Simulation summary

Task: estimate the rVV10 result for an isolated sheet of MoWTe4 (space group Pmma, No. 51) (1-layer).
Answer: CBM depth below vacuum 3.9 eV

Task: estimate the GGA-PBE result for a (0 0 1)-oriented surface of rock-salt PbTe (13.1 Å thick).
Answer: CBM depth below vacuum 3.5 eV
In the lab, PbTe (Fm-3m) shows an electron affinity of 4.7 eV.

Q: What does GGA-PBEsol give for an isolated sheet of InSe?
A: The CBM depth below vacuum is 3.7 eV.

Q: What does r²SCAN+D3(BJ) give for a (0001)-oriented surface of alpha-quartz SiO2 (7.3 Å thick)?
A: The CBM depth below vacuum is 4.4 eV.
Measurements on SiO2 (phase not stated) find an electron affinity of 0.9 eV.

Task: estimate the r²SCAN+D3(BJ) result for a (11-20)-oriented surface of Cd4MgSe5 (space group R3m, No. 160) (4.4 Å thick).
Answer: CBM depth below vacuum 3.7 eV

Task: estimate the SCAN result for an isolated sheet of Ge2SSe (space group Pmc21, No. 26) (layer count 2) (remark: doubtful).
Answer: CBM depth below vacuum 3.4 eV

Q: What does r²SCAN give for a (1 1 1)-oriented surface of C (space group Fd-3m, No. 227) (slab thickness 12.3 Å, H-passivated)?
A: The CBM depth below vacuum is 0.4 eV.

Q: What does GGA-PBE give for a sheet of SnCrTe3?
A: The CBM depth below vacuum is 4.6 eV.

Task: estimate the HSE06@PBE result for the (100) surface of GaNbO4 (space group C2/m) (6.0 Å film).
Answer: CBM depth below vacuum 3.1 eV

Task: estimate the GGA-PBEsol result for a (1 0 1)-oriented surface of rutile MgF2 (10.3 Å thick).
Answer: CBM depth below vacuum 2.2 eV

Task: estimate the PBE0@PBE result for a (0 0 1)-oriented surface of baddeleyite-type TaNO (10.3 Å thick).
Answer: CBM depth below vacuum 4.2 eV

Task: estimate the HSE06@PBE result for a (0001)-oriented surface of corundum-type In2O3 (4.9 Å thick).
Answer: CBM depth below vacuum 4.1 eV
In experiments on In2O3 (Ia-3), the electron affinity is 4.45 eV.

Task: estimate the PBE+D3 result for the (11-20) surface of HgZnSeTe (space group P3m1) (4.3 Å film).
Answer: CBM depth below vacuum 3.3 eV

Q: What does RPBE give for a (0 0 1)-oriented surface of HfZrO4 (space group P2/c, No. 13) (10.6 Å thick)?
A: The CBM depth below vacuum is 2.1 eV.

Q: What does r²SCAN give for a (110) film of BSb (about 8 Å thick)?
A: The CBM depth below vacuum is 4.5 eV.

Task: estimate the LDA result for the (110) surface of chalcopyrite CuInSe2 (space group I-42d) (4.1 Å film).
Answer: CBM depth below vacuum 4.3 eV
Experiment gives CuInSe2 (I-42d) an electron affinity of 4.58 eV.

Q: What does r²SCAN+D3(BJ) give for an isolated sheet of Hg3AsSe3SI (space group P63mc, No. 186) (layer count 3) (remark: doubtful)?
A: The CBM depth below vacuum is 3.9 eV.

Task: estimate the LDA result for an isolated sheet of Hf3Se5S (space group P31m, No. 157) (1-layer).
Answer: CBM depth below vacuum 5.2 eV

Task: estimate the r²SCAN result for a (0 1 0)-oriented surface of GeSe2 (space group Fdd2, No. 43) (22.1 Å thick).
Answer: CBM depth below vacuum 4.7 eV

Q: What does LDA give for a (0 0 1)-oriented surface of Ga2Ge2O7 (space group C2/c, No. 15) (4.6 Å thick)?
A: The CBM depth below vacuum is 4.5 eV.

Q: What does HSE give for a (11-20)-oriented surface of ZnHgCdSe3 (space group P3m1, No. 156) (4.2 Å thick)?
A: The CBM depth below vacuum is 3.6 eV.

Q: What does HSE06@PBE give for a (0 0 1)-oriented surface of PdSr2O3 (space group Immm, No. 71) (12.7 Å thick)?
A: The CBM depth below vacuum is 2.1 eV.

Q: What does PBE+D3(BJ) give for a (0 0 1)-oriented surface of NaPF6 (space group Fm-3m, No. 225) (7.8 Å thick)?
A: The CBM depth below vacuum is 2.3 eV.

Q: What does GGA-PBE give for a (11-20)-oriented surface of SnCdTe3 (space group R3m, No. 160) (8.9 Å thick)?
A: The CBM depth below vacuum is 4.0 eV.

Task: estimate the r²SCAN result for a (11-20)-oriented surface of CuPt-ordered In2AsSb (4.5 Å thick).
Answer: CBM depth below vacuum 3.6 eV

Q: What does GGA-PBE give for the (11-20) surface of Cd2PI (space group P3m1) (6.5 Å film)?
A: The CBM depth below vacuum is 3.8 eV.

Task: estimate the LDA result for an isolated sheet of rhombohedral WS2 (layer count 3) (remark: doubtful).
Answer: CBM depth below vacuum 4.0 eV

Task: estimate the LDA result for an isolated sheet of MoSTe (remark: doubtful).
Answer: CBM depth below vacuum 3.5 eV

Task: estimate the HSE06@PBE result for a sheet of AlCl3 (under +1% of biaxial strain in its plane).
Answer: CBM depth below vacuum 1.8 eV

Task: estimate the LDA result for an isolated sheet of SnMgI5Br (remark: doubtful).
Answer: CBM depth below vacuum 5.7 eV

Q: What does r²SCAN give for a (1 1 0)-oriented surface of Li2ClF (space group P4/mmm, No. 123) (16.5 Å thick)?
A: The CBM depth below vacuum is 0.8 eV.

Task: estimate the PBE+D3(BJ) result for a sheet of Sn2SSe3 (space group C2/m) (1 layer).
Answer: CBM depth below vacuum 5.2 eV